DFT results

## adsorbate-free (010) face of NiSi (Miller indices referred to the Pnma cell with b shortest), reaction RuCp2 → C10H9Ru* + H* (by C-H scission; RuCp2 = bis(cyclopentadienyl)ruthenium), 1.13 nm² cell
r2SCAN+rVV10 results
remark: crowded by its periodic images; the slab has a lower form
Bader charge of the reacting Ni atom at the transition state: -0.33 e
Bader charge of the reacting Si atom at the transition state: 0.98 e
Bader charge of the reacting C atom at the transition state: -0.78 e
Bader charge of the reacting H atom at the transition state: -0.05 e

## clean NiAl (110) facet, reaction HfCp(NMe2)3 → C11H22HfN3* + H* (by C-H scission; HfCp(NMe2)3 = (cyclopentadienyl)tris(dimethylamido)hafnium), 0.92 nm² cell
r2SCAN+rVV10 results
Bader charge of the reacting Ni atom at the transition state: -1.24 e
Bader charge of the reacting C atom at the transition state: -0.35 e
Bader charge of the reacting H atom at the transition state: -0.17 e